{"formula": "h-TiAl2", "case": "[100] axis strained uniaxially by +2.4%", "xc": "PBE", "maximum first-shell bond length around titanium [Å]": 3.046, "strain averaged over the two transverse directions [%]": -0.550}
{"formula": "1T-HfS2", "sg": "P-3m1", "xc": "vdW-DF2", "volume per atom [A^3/atom]": 24.4}